{"formula": "Al(acac)(CH3)2 adsorbed on Al/Cu-terminated θ-CuAl2(101)", "case": "acac: acetylacetonate", "xc": "RPBE//rev-vdW-DF2", "remark": "the same calculation in rev-vdW-DF2 missed its lab check", "ΔE_ads (negative for stable adsorption) [eV]": 0.66, "energy of formation from Al(s), CH4(g), H2O(g) and H2(g) [eV]": 6.45}
{"formula": "gaseous RuCl", "case": "name: ruthenium monochloride", "xc": "binary-encounter-Bethe (BEB) theory on G0W0 levels//ωB97X-D3(BJ)", "remark": "not checked against measurements", "electron-impact TICS at 10 eV [Å²]": 0.421, "electron-impact TICS at 12 eV [Å²]": 1.46, "electron-impact TICS at 15 eV [Å²]": 3.41, "electron-impact TICS at 20 eV [Å²]": 5.91, "electron-impact TICS at 30 eV [Å²]": 8.81, "electron-impact TICS at 50 eV [Å²]": 10.8}